zirconium–xenon neutral-atom pair in isolation, b = 0 trajectory on the lowest electronic state found, as a function of relative translational energy
functional: scalar-relativistic ωB97M-V
remark: not checked against measurements
internuclear separation at closest approach for E = 1 eV: 2.552 Å
internuclear separation at closest approach for E = 3 eV: 2.265 Å
internuclear separation at closest approach for E = 10 eV: 1.934 Å
internuclear separation at closest approach for E = 30 eV: 1.621 Å
internuclear separation at closest approach for E = 100 eV: 1.280 Å
internuclear separation at closest approach for E = 300 eV: 0.978 Å

a-InGaZnO4, Zn atom (bonded to 4 O; 2.56 Å from the defect) at interstitial H (charge -1; as H on metal; nearest metals Zn at 1.7 Å, In at 1.9 Å, Zn at 2.6 Å, Zn at 3.4 Å and Ga at 3.4 Å)
functional: r2SCAN
remark: not checked against measurements; a learned potential made the glass; usually not the lowest form at this charge; without the cell's charged background, about 0.2 eV higher per unit of positive charge; with the core hole its sign may differ
initial-state Zn 1s core-level binding energy shift relative to the Zn average in the defect-free film: 0.06 eV
initial-state Zn 1s core-level shift (CLS) from the same atom's binding energy in the pristine structure: -0.02 eV

Y2Si2O7 (amorphous), reaction Y-O + H2O → Y-OH + H-O of one molecule with one Y-O bond, for one 2.37 Å bond chosen as representative, with 7 O around the Y under attack and 1 Si plus 2 Y around the leaving O, at 87° and 129° to the bond
functional: rev-vdW-DF2 on r2SCAN+rVV10 geometries
remark: barely checked against measurements; a learned potential made the glass; other bonds change too; probably about 0.2 eV too low, to judge by coupled cluster on molecules; the search is unsure in glasses with a metal; next to no barrier is left with zero-point energy; the attacked bond doesn't fully break
Ea (from the molecule's lowest state next to the bond): 0.05 eV

pristine Ta(110), ordered monolayer of the phosphonic acid C12H27O3P (R-PO(OH)2 → RPO3* + H2, R = dodecyl)
functional: rev-vdW-DF2
remark: not checked against measurements; a small difference, which magnifies errors
grafting energy per additional molecule between grafting densities of 3.72 and 4.35 nm⁻² (negative = favourable): -3.5 eV
grafting energy per additional molecule between grafting densities of 4.35 and 5.21 nm⁻² (negative = favourable): -3.2 eV